Computed values

Experimentally, NbAs2 (C2/m) has a density of 7.41 g/cm³ (monoclinic). r²SCAN gives NbAs2 in C2/m a shear modulus μ of 97.8 GPa, an elastic modulus of 236 GPa, a negative ratio of transverse to axial strain of 0.21, a density ρ of 7.38 g/cm3, a bulk modulus B of 133 GPa and an elastic anisotropy index Aᵁ of 0.26.
r²SCAN gives PtY<sub>8</sub>P<sub>3</sub>Se<sub>4</sub> in R-3m a 4d-projected local density of states at the Fermi level per eV per yttrium atom of 0.93, a 5d-projected local density of states at the Fermi level per eV per platinum atom of 0.13, a 3p-projected local density of states at the Fermi level per eV per phosphorus atom of 0.10 and a 4p-projected local density of states at the Fermi level per eV per selenium atom of 0.091.